formula; theory; remark; result
titanium disilicide (001) (Fddd)/hexagonal niobium disilicide (0001); r2SCAN+rVV10; -; "separation work 4.91 J m⁻²; minimum distance across the interface d_min 2.55 angstrom; contact potential difference Φ(TiSi₂) − Φ(NbSi₂) -0.465 eV"
Pm-3m HfRu(100) on P63/mmc WS2(0001); r2SCAN+rVV10 with HSE06 band edges; this method failed a lab check: a barrier's change between two metals on one substrate; "barrier height Φ_Bn 0.706 eV; barrier height Φ_Bp 0.798 eV"